crystal	case	functional	remark	incorporation energy of Zn from wurtzite ZnO, with monoclinic HfO<sub>2</sub> as by-product [eV per Zn]
a free-standing (100) film of 6 cation layers cut from polar orthorhombic (Pca21) Hf0.5Zr0.5O2	polar axis c, Hf and Zr in alternate planes, 1×2 cell, bare, doped with 1 Zn for Hf and 1 O vacancy per 51 Å² cell, dopants in the middle layers	r2SCAN+rVV10	not checked against measurements; the doped film is only metastable; includes a rearrangement of a face	1.605